First-principles data

At the r²SCAN level, LaPd4P2 (space group P42/mnm) shows a B0 of 144 GPa. At the r²SCAN level, tetragonal HoTiGe (space group P4/nmm) shows a B0 of 95 GPa. According to r²SCAN, hexagonal MgV4GaC2 (space group P-6m2) has a B0 of 149 GPa. At the r²SCAN level, cubic LaGaF6 (space group Fm-3m) shows a B0 of 85 GPa.